Calculated properties

When a neutral Si interstitial in GeSi4 (space group C2, no. 5) (supercell of 30 atoms) is calculated with PBEsol, the largest shift of a host atom is 0.153 Å. We ran PBEsol on the (111) surface of L12 PtNi3 (space group Pm-3m) (6.2 Å film) and found that its density of states within about 0.2 eV of the Fermi level is 1.836 states/eV per atom, its spin polarisation near the Fermi level is -72.18 % and its largest spin moment on one atom is 0.765 μB.